Calculated properties

| Crystal | Symmetry | System | Method | Remark | Result |
|---|---|---|---|---|---|
| Nb2FeAl3 | P63/mmc | (11-20) surface | r2SCAN | - | electron work function 4.29 eV |
| CaMgGeO4 | Pnma | - | r2SCAN | - | K0 105 GPa |
| monoclinic FeCo6 | C2/m, monoclinic | (311) surface plane | r2SCAN | - | electron work function 4.85 eV |
| hexagonal CaP | P-62m, hexagonal | - | r²SCAN+rVV10 | - | net magnetic moment μ 0.00 μ_B/atom |
| TlFe3(SO4)2(OH)6 | R-3m | - | r²SCAN+U | - | volumetric mass density 4.00 g/cc; energy relative to competing phases -13 meV/atom |
| rhombohedral FeCo5Ga4 | R-3m, rhombohedral | - | r2SCAN | - | volumetric mass density 9.01 g/cc; energy relative to competing phases 13 meV/atom; cohesive energy 4.17 eV per atom; electronic density of states at the Fermi level N(EF) 0.29 per eV per atom |
| scheelite-type LiScF4 | - | - | r2SCAN | - | mean atomic volume 10.3 Å3/atom |
| Mn2ZrF8·6H2O | C2/c | - | derived from the RPA on the spins' coupling (on r²SCAN+U's orbitals) | too small to rank the orders | RPA energy of the ferromagnetic state relative to the most stable antiparallel order 1.8 meV per magnetic atom |
| orthorhombic AgMg2InSe4 | Pmn2_1, orthorhombic | - | r²SCAN+rVV10 | - | net magnetic moment μ 0.00 μ_B/atom |
| rhombohedral CsSbO3 | R-3, rhombohedral | - | r²SCAN+rVV10 | - | modulus of elasticity in shear 28 GPa; modulus of elasticity in tension 71 GPa |
| Sc3MgCd4 | I4/mmm | - | r2SCAN | - | mean atomic volume 21.3 Å3/atom |
| tetragonal NaZnP | P4/nmm, tetragonal | - | LAK | - | net magnetic moment μ 0.00 μ_B/atom |
| FeS2Cl5 | P1 | - | a test of r²SCAN's magnetic order (no splitting calculated) | not an altermagnet | mean AM spin splitting at the HSE06 level 0.000 eV |
| MgPt2Si2 | P4/nmm | (110) surface | r2SCAN | perhaps lowered by a distortion | surface energy γ 0.91 J m⁻² |
| orthorhombic La3Mg4Sn4 | Immm, orthorhombic | no spin | r2SCAN | - | formation energy per atom -0.63 eV per atom |
| orthorhombic Lu3Mn4Ge4 | Immm, orthorhombic | (011) surface plane | r2SCAN | - | electron work function 3.30 eV |